DFT results

| compound | space group | method | formation energy [eV/atom] |
|---|---|---|---|
| TiSn$_{3}$S$_{8}$ | R$\bar{3}$m, #166 | MACE-MPA-0 (machine-learned potential) | -0.59 |